Computed values

Within PBEsol+SOC, a neutral Cd vacancy (site 2 of 3) in Cd6S5Se (P31m) (36-atom cell) (remark: doubtful: the moment doesn't fit the electron count, so bands are partly filled on this k-mesh) is found to have a net spin magnetic moment per cell of 1.025 Bohr magnetons, a largest on-site spin moment of 0.267 Bohr magnetons and a largest orbital moment magnitude on any atom of 0.006 Bohr magnetons.

Within rVV10, a sheet of SnSSe (C2/m) (1 layer) is found to have an ionization potential of 6.30 eV.

Within r²SCAN, a (010)-oriented surface of orthorhombic InSnAuSe₃ (Cmcm, orthorhombic) (13.9 Å film) is found to have an electron affinity of 3.98 eV.

Within r²SCAN, the (11-20) surface of Mn2IrN (P-6m2) (6.6 Å film) (remark: doubtful: the cells may be in different spin or electronic states, so their differences needn't come from the stated change) is found to have a mean NN distance of 2.123 Å, a z_max − z_min of the slab's atomic positions of 5.709 Å and a shortest interatomic contact of 1.954 Å.